Computed values

Formula, System, Method, Minimum Br–Hf–Cp angle [deg], Maximum Br–Hf–Cp_cent angle [deg]
gaseous HfCpBr3⁻, "doublet, anion of: tribromo(cyclopentadienyl)hafnium", ωB97X-D3(BJ), 112, 124